Computed values

crystal; space group; system; method; remark; result
AuAl; P21/m, monoclinic; stoichiometric, monoclinic cell with β = 92°; RPBE + transition-state theory with r2SCAN vibrations; "the same calculation in r2SCAN missed its lab check on diffusion in compounds; a lower path may exist"; "Arrhenius activation energy at 300 °C of the net-transport (not tracer) diffusivity of Al (across (001)) 1.48 eV; log10 of the net-transport (not tracer) diffusivity of Al in cm²/s at 100 °C (across (001)) -20.5; log10 of the net-transport (not tracer) diffusivity of Al in cm²/s at 300 °C (across (001)) -13.5; log10 of the net-transport (not tracer) diffusivity of Al in cm²/s at 400 °C (across (001)) -11.6"
Al8Mo3; C2/m, monoclinic; 0.2 at.% Al-rich, unit cell with β = 101°; RPBE + transition-state theory with r2SCAN vibrations; "the same calculation in r2SCAN missed its lab check on diffusion in compounds; a lower path may exist"; "Arrhenius activation energy at 300 °C of the net-transport (not tracer) diffusivity of Al (along a) 3.45 eV; log10 of the net-transport (not tracer) diffusivity of Al in cm²/s at 100 °C (along a) -46.2; log10 of the net-transport (not tracer) diffusivity of Al in cm²/s at 300 °C (along a) -29.9; log10 of the net-transport (not tracer) diffusivity of Al in cm²/s at 400 °C (along a) -25.4"
Al5W; P6322, hexagonal; 0.2 atomic percent excess aluminum; RPBE + transition-state theory with r2SCAN vibrations; "the same calculation in r2SCAN missed its lab check on diffusion in compounds; a lower path may exist"; "Arrhenius activation energy at 300 °C of the net-transport (not tracer) diffusivity of Al (along c) 2.20 eV; log10 of the net-transport (not tracer) diffusivity of Al in cm²/s at 100 °C (along c) -30.3; log10 of the net-transport (not tracer) diffusivity of Al in cm²/s at 300 °C (along c) -19.9; log10 of the net-transport (not tracer) diffusivity of Al in cm²/s at 400 °C (along c) -17.1"
Al3Ti; I4/mmm, tetragonal; D0_22 phase at stoichiometry; PBEsol + transition-state theory with r2SCAN vibrations; the same calculation in r2SCAN missed its lab check on diffusion in compounds; "Arrhenius activation energy at 300 °C of the net-transport (not tracer) diffusivity of Al (in the basal plane) 3.12 eV; log10 of the net-transport (not tracer) diffusivity of Al in cm²/s at 100 °C (in the basal plane) -42.9; log10 of the net-transport (not tracer) diffusivity of Al in cm²/s at 300 °C (in the basal plane) -28.2; log10 of the net-transport (not tracer) diffusivity of Al in cm²/s at 400 °C (in the basal plane) -24.2"
ZrAl; Cmcm, orthorhombic; 0.2 atomic percent excess zirconium; r2SCAN + transition-state theory with r2SCAN vibrations; "this method missed its lab check on diffusion in compounds; a lower path may exist"; "Arrhenius activation energy at 300 °C of the net-transport (not tracer) diffusivity of Al (along b) 3.55 eV; log10 of the net-transport (not tracer) diffusivity of Al in cm²/s at 100 °C (along b) -51.5; log10 of the net-transport (not tracer) diffusivity of Al in cm²/s at 300 °C (along b) -34.7; log10 of the net-transport (not tracer) diffusivity of Al in cm²/s at 400 °C (along b) -30.1; prefactor of the net-transport (not tracer) diffusivity of Al (along b) 0.0003 cm²/s; activation volume of the net-transport (not tracer) diffusivity of Al (along b) 0.48 atomic volumes"
CuAl2; I4/mcm; 0.2 at.% excess Cu; RPBE + transition-state theory with r2SCAN vibrations; "the same calculation in r2SCAN missed its lab check on diffusion in compounds; a lower path may exist"; "Arrhenius activation energy at 300 °C of the net-transport (not tracer) diffusivity of Al (in the basal plane) 1.49 eV; log10 of the net-transport (not tracer) diffusivity of Al in cm²/s at 100 °C (in the basal plane) -22.5; log10 of the net-transport (not tracer) diffusivity of Al in cm²/s at 300 °C (in the basal plane) -15.5; log10 of the net-transport (not tracer) diffusivity of Al in cm²/s at 400 °C (in the basal plane) -13.6"
CuAl; C2/m, monoclinic; 0.2 at.% Al-rich, unit cell with β = 125°; RPBE + transition-state theory with r2SCAN vibrations; "the same calculation in r2SCAN missed its lab check on diffusion in compounds; leaves out a mechanism that could be faster; a lower path may exist"; "Arrhenius activation energy at 300 °C of the net-transport (not tracer) diffusivity of Al (along a) 1.56 eV; log10 of the net-transport (not tracer) diffusivity of Al in cm²/s at 100 °C (along a) -21.2; log10 of the net-transport (not tracer) diffusivity of Al in cm²/s at 300 °C (along a) -15.2; log10 of the net-transport (not tracer) diffusivity of Al in cm²/s at 400 °C (along a) -13.1"
HfAl; Cmcm; 0.2 at.% excess Hf; RPBE + transition-state theory with r2SCAN vibrations; "the same calculation in r2SCAN missed its lab check on diffusion in compounds; a lower path may exist"; "Arrhenius activation energy at 300 °C of the net-transport (not tracer) diffusivity of Al (along c) 2.21 eV; log10 of the net-transport (not tracer) diffusivity of Al in cm²/s at 100 °C (along c) -32.6; log10 of the net-transport (not tracer) diffusivity of Al in cm²/s at 300 °C (along c) -22.6; log10 of the net-transport (not tracer) diffusivity of Al in cm²/s at 400 °C (along c) -19.7"
Cu3Al; Pmmn, orthorhombic; no deviation from stoichiometry, axial ratio b/a greater than 1; r2SCAN + transition-state theory with r2SCAN vibrations; "this method missed its lab check on diffusion in compounds; leaves out a mechanism that could be faster; a lower path may exist"; "Arrhenius activation energy at 300 °C of the net-transport (not tracer) diffusivity of Al (along c) 2.24 eV; log10 of the net-transport (not tracer) diffusivity of Al in cm²/s at 100 °C (along c) -31.8; log10 of the net-transport (not tracer) diffusivity of Al in cm²/s at 300 °C (along c) -21.2; log10 of the net-transport (not tracer) diffusivity of Al in cm²/s at 400 °C (along c) -18.3; prefactor of the net-transport (not tracer) diffusivity of Al (along c) 0.03 cm²/s; activation volume of the net-transport (not tracer) diffusivity of Al (along c) 0.91 atomic volumes"
Os2Al3; I4/mmm, tetragonal; 0.2 atomic percent excess osmium; PBEsol + transition-state theory with r2SCAN vibrations; "the same calculation in r2SCAN missed its lab check on diffusion in compounds; uses lower magnetic states in which it wasn't relaxed; a lower path may exist"; "Arrhenius activation energy at 300 °C of the net-transport (not tracer) diffusivity of Al (along c) 3.96 eV; log10 of the net-transport (not tracer) diffusivity of Al in cm²/s at 100 °C (along c) -54.3; log10 of the net-transport (not tracer) diffusivity of Al in cm²/s at 300 °C (along c) -35.7; log10 of the net-transport (not tracer) diffusivity of Al in cm²/s at 400 °C (along c) -30.5"
Al3Ta; I4/mmm; 0.2 at.% excess Al, D022 structure; r2SCAN + transition-state theory with r2SCAN vibrations; "this method missed its lab check on diffusion in compounds; a lower path may exist"; "Arrhenius activation energy at 300 °C of the net-transport (not tracer) diffusivity of Al (in the basal plane) 3.34 eV; log10 of the net-transport (not tracer) diffusivity of Al in cm²/s at 100 °C (in the basal plane) -45.3; log10 of the net-transport (not tracer) diffusivity of Al in cm²/s at 300 °C (in the basal plane) -29.6; log10 of the net-transport (not tracer) diffusivity of Al in cm²/s at 400 °C (in the basal plane) -25.2; prefactor of the net-transport (not tracer) diffusivity of Al (in the basal plane) 0.6 cm²/s; activation volume of the net-transport (not tracer) diffusivity of Al (in the basal plane) 1.25 atomic volumes"